Computed values

gaseous SO2F⁻ (singlet, anion of: fluorodioxosulfur) was studied in ωB97X-D3(BJ), where its zero-point energy equals 0.265 eV.
the aqueous cleavage of the Si-O bond of Si(OH)3-OGe(OH)3 (a cluster model of SiGe's oxide) by acid hydrolysis with H3O⁺ (3 further explicit waters, etchant at 1 mol/L, associative path) was studied in ωB97M-V/C-PCM//B3LYP-D4 (remark: this method missed its lab check; in ωB97M-V/SMD it lies below a neighboring minimum, so is no barrier from that side; probably too high, as the hydronium must stay beside the bond), where its Gibbs energy of the second transition state relative to the separated reactants (H transfer, 25 °C) equals 72.0 kJ/mol and its Gibbs energy of the third transition state relative to the separated reactants (Si-O breaks, 25 °C) equals 83.6 kJ/mol.
Within r2SCAN with semicore states, an O atom (bonded to 1 In, 1 Ga and 1 Zn at 1.85 to 2.22 Å) in amorphous InGaZnO4 generated with a cooling rate of 3 K/ps (undefected host, quenched structure no. 5) (remark: such values missed their lab check; a learned potential made the glass) is found to have a quadrupole coupling C_Q of ¹⁷O of 3.71 MHz.
the coincidence interface of Al-terminated θ-CuAl2(001) with N-terminated WC-type TaN(0001) (matched at 3:15 surface cells, rotated by 15°, TaN strained by 0.1% and -3.7%) was studied in DFT-r2SCAN (remark: this method missed its lab check; an idealized interface; the partner is strained, as a thick film wouldn't be; a lower structure may exist; the parted face is only metastable), where its work of adhesion equals 4.92 J/m² and its work of separation (each face keeping its interfacial atoms) equals 5.45 J/m².